Computed values

| formula | space group | case | method | lowest optical phonon at the zone centre (negative if imaginary) [cm⁻¹] |
|---|---|---|---|---|
| ordered Mg$_{0.2}$Cd$_{0.4}$Zn$_{0.4}$Te | Imm2 | - | GGA-PBEsol | 30.25 |
| GaBrCl$_{2}$ | P1 | lattice fixed to that of InBrCl$_{2}$ | HSE06+D3 | 52.97 |
| Na$_{4}$ZnAs$_{2}$ | R$\bar{3}$m | -0.8% isotropic strain within the (0001) plane | PET-MAD-S 1.6 (machine-learned potential) | 35.92 |
| LiBC | P$\bar{6}$m2 | - | PBEsol+D3(BJ) | 369.4 |